Calculated properties

1. stishovite (SiO2) (P42/mnm), (100) surface, 6.3 Å film: LAK (remark: doubtful: it includes the strain energy of another functional's geometry) E_surf 1.31 J/m²; vs observed: SiO2 (amorphous): mean surface energy 0.259 J/m² (296 K, surface enthalpy, dried precipitated silica gel, heat of solution calorimetry)